DFT results

According to r2SCAN+rVV10, from the optical spectrum, monoclinic Sc2YTe4 in #12 has a conduction-electron plasma energy of 1.94 eV.
At the DFT-r2SCAN level, the orthorhombic SnPd2Ba(101) surface in #62 shows a work function φ of 2.61 eV.